Calculated properties

According to optB86b-vdW, a bilayer of H-MoSTe (Te-Mo-S from the bottom) on WSe2 in AbA BaB stacking (sites lettered from the bottom, anions in capitals, strained to a common lattice) (remark: not checked against measurements) has a potential step (top vacuum minus bottom vacuum) of -1381.8 mV, an interlayer shear mode frequency in the rigid-layer approximation of 18.2 cm-1 and an interlayer breathing mode of rigid layers of 28.3 cm-1.
At the HSE06-D3(BJ) on r2SCAN+rVV10 geometries level, a 5-layer stack of WS2 in AbA CaC AbA BaB AbA stacking (stacking listed bottom to top, anions in uppercase) (remark: not checked against measurements) shows a potential step (top vacuum minus bottom vacuum) of -1.2 mV and an out-of-plane dipole moment per unit area P_2D (positive upward) of -0.011 pC/m.
At the HSE06-D3(BJ) on r2SCAN+rVV10 geometries level, a parallel bilayer of CdI2-type ZnCl2 on H-MoTe2 in AbA AbC stacking (sites lettered from the bottom, anions in capitals, strained to a common lattice) (remark: not checked against measurements) shows a potential step (top vacuum minus bottom vacuum) of 75.1 mV.
According to HSE06-D3(BJ) on r2SCAN+rVV10 geometries, a two-quintuple-layer α-In2Se3 slab with stacking sequence AcBbA-BcCaB and both tetrahedral sides adjoining the van der Waals gap (at 8 GPa vertical pressure, sites listed from the bottom up, capitals for anions) (remark: not checked against measurements; a layer's own planes slip at some shifts, so it may keep its form only by symmetry; the stacking is a saddle in r2SCAN+rVV10 once the layers' own planes may shear; rough at this method's coarser settings) has a potential step (top vacuum minus bottom vacuum) of 10.4 mV.
According to rev-vdW-DF2 in Quantum ESPRESSO on VASP's geometries, the WSSe/WSe2 heterobilayer with AbA BcB stacking (top layer Se-W-S from the bottom up) (site letters run upward, cations lowercase and anions uppercase, layers constrained to equal in-plane lattice constants) (remark: not checked against measurements; a Janus layer's step is sensitive to this code's pseudopotentials) has a potential step (top vacuum minus bottom vacuum) of -684.5 mV.
At the rev-vdW-DF2 level, parallel-stacked bilayer MoSe2 in AbA BcB registry (at 8 GPa vertical pressure, sites listed from the bottom up, capitals for anions) (remark: not checked against measurements) shows a potential step (top vacuum minus bottom vacuum) of -124.9 mV, an interlayer shear mode frequency in the rigid-layer approximation of 34.3 cm-1, an interlayer breathing mode of rigid layers of 59.7 cm-1, an energy spacing between the highest and second-highest valence bands at K of 149 meV and a V_top − V_bottom (mean electrostatic potential at each layer's atoms) of -118.6 mV.
At the HSE06-D3(BJ) on r2SCAN+rVV10 geometries level, an antiparallel bilayer of SnS2 on HfS2 midway between AbC AcB and AbC BaC stacking (site letters run upward, cations lowercase and anions uppercase, layers constrained to equal in-plane lattice constants) (remark: not checked against measurements) shows a potential step (top vacuum minus bottom vacuum) of -2.1 mV.
At the rev-vdW-DF2 in Quantum ESPRESSO on VASP's geometries level, Janus MoSSe (Se-Mo-S from bottom to top) on monolayer WSe2 with AbA BaB stacking (site letters run upward, cations lowercase and anions uppercase, layers constrained to equal in-plane lattice constants) (remark: not checked against measurements; a Janus layer's step is sensitive to this code's pseudopotentials) shows a potential step (top vacuum minus bottom vacuum) of -707.8 mV.
At the rev-vdW-DF2 level, a parallel bilayer of ZrS2 on GaSe in AbbA AbC stacking (site letters run upward, cations lowercase and anions uppercase, layers constrained to equal in-plane lattice constants) (remark: not checked against measurements) shows a potential step (top vacuum minus bottom vacuum) of -190.1 mV.
At the HSE06-D3(BJ) on r2SCAN+rVV10 geometries level, an antiparallel bilayer of SnS2 on ZrS2 midway between AbC AcB and AbC BaC stacking (site letters run upward, cations lowercase and anions uppercase, layers constrained to equal in-plane lattice constants) (remark: not checked against measurements) shows a potential step (top vacuum minus bottom vacuum) of 9.5 mV.
According to HSE06-D3(BJ) on r2SCAN+rVV10 geometries, single-layer GaSe covered by an antiparallel PtSe2 monolayer in the AbbA BaC arrangement (site letters run upward, cations lowercase and anions uppercase, layers constrained to equal in-plane lattice constants) (remark: not checked against measurements) has a potential step (top vacuum minus bottom vacuum) of -84.0 mV.
At the HSE06-D3(BJ) on r2SCAN+rVV10 geometries level, antiparallel bilayer PtS2 with AbC AcB stacking (at 1 GPa vertical pressure, sites listed from the bottom up, capitals for anions) (remark: not checked against measurements) shows a potential step (top vacuum minus bottom vacuum) of 115.7 mV.